First-principles data

## Zr2AuZn (space group I4/mmm, No. 139), neutral native Zr interstitial (Zr_i), 32-atom simulation cell
HSE06 results
electronic density of states near the Fermi level (within about 0.4 eV): 0.662 states/eV per atom

## YPd5Si (space group P4/mmm, No. 123), neutral Si-on-Pd antisite (Si_Pd) (11-fold site), 28-atom simulation cell
LDA results
electronic density of states near the Fermi level (within about 0.4 eV): 0.299 states/eV per atom

## W3SnS4Se4 (space group Pm, No. 6)
GFN1-xTB (tight binding) results
electronic density of states near the Fermi level (within about 0.4 eV): 0.271 states/eV per atom

## alpha′-Ag3In (space group Pm-3m), Cu substituting for In, 1 in 8
HSE06 results
electronic density of states near the Fermi level (within about 0.4 eV): 0.252 states/eV per atom

## Zr8Ge2C3N3 (space group P-3m1)
PBEsol results
electronic density of states near the Fermi level (within about 0.4 eV): 0.295 states/eV per atom

## Ba3Zr2TaO9 (space group P-3m1, No. 164), neutral Zr-on-Ba antisite (Zr_Ba) (site 2 of 2), 30-atom simulation cell
r2SCAN results
electronic density of states near the Fermi level (within about 0.4 eV): 0.260 states/eV per atom

## Mg3FeAl9Si5 (space group P31m), Bi substituting for Si (site 2 of 2), 1 in 15
HSE06 results
electronic density of states near the Fermi level (within about 0.4 eV): 0.190 states/eV per atom

## SrMg5 (space group P6/mmm)
HSE06 results
electronic density of states near the Fermi level (within about 0.4 eV): 0.497 states/eV per atom